First-principles data

crystal, system, functional, remark, result
"fluorinated monoclinic HfO2(-111), with 18.3 F per nm², after adding 6.1 HF per nm²", "one impact of a neutral 25 eV Ar atom, incidence ⊥ surface, H 1.12 Å off the incident axis at depth 2.2 Å, O 0.58 Å off it at depth 2.9 Å, slab T = 0 K, depth from the top host atom (+ below, − above)", r2SCAN molecular dynamics, "the total energy wasn't well conserved; one trajectory, not a mean", projectile KE after 1.2 fs 25.01 eV; projectile KE after 7.1 fs 24.99 eV; projectile KE after 13 fs 24.95 eV; projectile KE after 18.9 fs 24.93 eV; projectile KE after 24.9 fs 24.97 eV; projectile KE after 30.8 fs 24.87 eV
clean Mo(110), "one impact of a neutral 25 eV Ne atom, θi = 0° from the normal, aim point 0.1 Å off the topmost Mo, impact parameter b = 0.10 Å (top Mo) and 1.47 Å (Mo, 2.1 Å deep), T_slab = 0 K, depth = 0 at the topmost host atom, positive downward", r2SCAN molecular dynamics, "one trajectory, not a mean", projectile KE after 0.8 fs 25.01 eV; projectile KE after 5 fs 24.97 eV; projectile KE after 9.3 fs 24.75 eV; projectile KE after 13.5 fs 22.13 eV; projectile KE after 18.4 fs 1.38 eV; projectile KE after 22.1 fs 6.95 eV
isolated h-BN monolayer, "one impact of a neutral 5 eV H atom, at normal incidence, trajectory 0.71 Å from an outermost B and 0.73 Å from an outermost N, 0 K substrate, depths referenced to the uppermost host atom, positive downward, negative above it", r2SCAN molecular dynamics, "one trajectory, not a mean", projectile KE after 0.3 fs 5.04 eV; projectile KE after 2.3 fs 4.98 eV; projectile KE after 4.4 fs 4.53 eV; projectile KE after 6.7 fs 2.69 eV; projectile KE after 8.5 fs 0.11 eV; projectile KE after 11.5 fs 2.41 eV
bare W(100), "one impact of a neutral 8 eV He atom, incident along the normal, on a line that passes 1.87 Å from W at the top and 0.60 Å from W 1.5 Å below the top, slab at 0 K, depths below the host's highest atom, negative above it", r2SCAN molecular dynamics, "one trajectory, not a mean", projectile KE after 0.7 fs 7.93 eV; projectile KE after 4 fs 7.75 eV; projectile KE after 7.4 fs 7.32 eV; projectile KE after 10.9 fs 6.43 eV; projectile KE after 14.8 fs 4.84 eV; projectile KE after 20.7 fs 1.47 eV
bare Ru(0001), "one impact of a neutral 5 eV Cl atom, incident along the normal, on a line that passes 0.77 Å from Ru at the top and 1.30 Å from Ru 2.0 Å below the top, slab at 0 K, depths below the host's highest atom, negative above it", r2SCAN molecular dynamics, "the total energy wasn't well conserved; one trajectory, not a mean", projectile KE after 1.3 fs 6.88 eV; projectile KE after 11.3 fs 7.95 eV; projectile KE after 20.7 fs 8.35 eV; projectile KE after 31.6 fs 2.26 eV; projectile KE after 33.6 fs 1.77 eV; projectile KE after 48.2 fs 4.24 eV
Si–H- and NH-bearing β-Si3N4(0001) (6.0 and 6.0 per nm² respectively), "one impact of a neutral 50 eV Ar atom, normally incident, aimed 0.10 Å from H at height 0.6 Å and 0.53 Å from N at depth 0.2 Å, substrate temperature 0 K, depths relative to the highest substrate atom, negative above it", r2SCAN molecular dynamics, "one trajectory, not a mean", projectile KE after 0.8 fs 50.03 eV; projectile KE after 5 fs 49.95 eV; projectile KE after 9.2 fs 48.94 eV; projectile KE after 13.4 fs 42.46 eV; projectile KE after 16.6 fs 32.58 eV; projectile KE after 18.1 fs 28.22 eV
bare non-crystalline Al2O3, "one impact of a neutral 15 eV Ar atom, incident along the normal, aimed at a point 0.1 Å from the highest Al atom, on a line that passes 0.10 Å from Al 0.5 Å below the top and 1.69 Å from O at the top, slab at 0 K, at the moment of the greatest force on the projectile", r2SCAN molecular dynamics, "the total energy wasn't well conserved; one trajectory, not a mean; a learned potential made the glass", projectile kinetic energy 3.79 eV
one-layer-thick 2D WS2, "one impact of a neutral 25 eV Ar atom, perpendicular impact aimed 0.49 Å off the topmost S and 1.42 Å off W 1.6 Å under the top, slab held at 0 K, depths counted downward from the highest host atom, negative above it", r2SCAN molecular dynamics, "one trajectory, not a mean", projectile KE after 1.2 fs 25.01 eV; projectile KE after 7.1 fs 24.89 eV; projectile KE after 13.1 fs 23.79 eV; projectile KE after 19.4 fs 18.27 eV; projectile KE after 25.6 fs 8.34 eV; projectile KE after 29.6 fs 4.30 eV